DFT results

## dimer-reconstructed Si(100)-(2×1) surface with each dimer atom capped by one Cl, etch step Cl2(g) → Cl (held as an anion, near the surface but with no covalent bond to it) + Cl (on the site's own Si and its neighbour Ge), with the surface's Si-Ge (the named bond) parted (the first reaction of Cl2 near the Si-Ge dimer bond of (*Ge)2(*GeCl)SiCl; Ge in place of three of the site's Si neighbours), 1.18 nm² surface cell
transition-state theory on HSE06-D3(BJ)//r²SCAN+rVV10 with a ωB97M-V cluster correction results
remark: r2SCAN+rVV10 missed its lab check on barriers; another bond may react more easily
log10 of the gas-surface reaction rate per open site in s⁻¹ at 1 Torr and 25 °C, gas phase as the initial state: -11.6
log10 of the gas-surface reaction rate per open site in s⁻¹ at 1 Torr and 250 °C, gas phase as the initial state: -5.5
log10 of the gas-surface reaction rate per open site in s⁻¹ at 1 Torr and 600 °C, gas phase as the initial state: -2.2
base-10 logarithm of the forward rate constant in s⁻¹ at 25 °C, with the adsorbed state as the initial state: -4.4
base-10 logarithm of the forward rate constant in s⁻¹ at 250 °C, with the adsorbed state as the initial state: 2.6